Calculations on an O atom (in C6H15O6Si; bonded to C and O) of the adsorbed product of the step O-Si(OEt)3* + O3 → O-Si(OEt)2(OCHMe-OOOH)* (earlier: Si(OEt)4 binds at O-H and loses OEt as EtOH) on α-cristobalite SiO2(101) surface with 4.9 single silanol groups per nm² (areal coverage of 0.61 per square nanometer) with PBEsol ΔSCF on r²SCAN+rVV10 geometries (remark: its lab check passed, but had no case like this; the product may have lower forms) yield an O 1s BE (vs. E_vac of the adsorbate-free surface, one-point calibration to experiment) of 539.48 eV and a ΔBE(O 1s) vs. the substrate peak of 1.54 eV.

With PBEsol ΔSCF on r²SCAN+rVV10 geometries, we obtain for a surface O atom (bonded to 2 H and Hf; donating an H bond to O; 0.1 Å above the adsorbate-free surface's top heavy atom) beside reacted SF4 (split into F3S (on O) and F (on Hf)) on hydroxyl-covered monoclinic HfO2(-111) with OH densities of 2.3 nm⁻² (terminal) and 2.3 nm⁻² (bridging) (areal coverage of 0.76 per square nanometer) (remark: its lab check passed, but had no case like this; other products may be lower) an O 1s BE (vs. E_vac of the adsorbate-free surface, one-point calibration to experiment) of 538.80 eV and a ΔBE(O 1s) vs. the substrate peak of 3.45 eV.